Simulation summary

Y₅Ta₂O₁₂ (C2/m) by r2SCAN+D3(BJ)-ATM (remark: doubtful: a missing or small moment may come from starting with too little spin, or none) => calculated VBM–CBM gap 0.00 eV
Nb₃W₄Mo (P4/mmm) by DFT-HSE06 (remark: doubtful: it includes the strain energy of another functional's geometry) => formation energy per atom -0.05 eV atom⁻¹
Ga3Al5Sb8 (R3m) by DFT-PBEsol => lowest zone-center optical phonon frequency (negative if imaginary) 24.19 cm⁻¹, mean phonon thermal conductivity κph at a temperature of 300 K 26.11 W m-1 K-1, κL (⊥ c, 300 K) 27.78 W m-1 K-1, phonon thermal conductivity along the c-axis at 300 K 22.78 W m-1 K-1, average κL at 300 K (isotopically pure) 26.57 W m-1 K-1
CaLaTeSe (R3m) by DFT-HSE06 => density of states within about 0.2 eV of the Fermi energy 0.378 states/eV per atom, average Fermi velocity 5.949 10⁵ m/s
Ti₃HfCN₃ (P4/mmm) by DFT-HSE06 => lowest zone-center optical phonon frequency (negative if imaginary) 206.2 cm⁻¹
W₃Ga (Pm3̄n) by DFT-r2SCAN => mean atomic volume 15.4 A^3/atom
CsRb₂Bi₃Te₂SSe₃ (Cm) by DFT-r2SCAN => mass density 5.796 g/cm³, average nearest-neighbor distance ⟨dNN⟩ 3.064 Å, cell length a 7.612 Å, unit-cell edge length b 13.23 Å, unit-cell edge length c 8.652 Å, interaxial angle β in the conventional cell 106.8 °
LaN₂ (C2/c) by DFT-HSE06 => calculated VBM–CBM gap 0.00 eV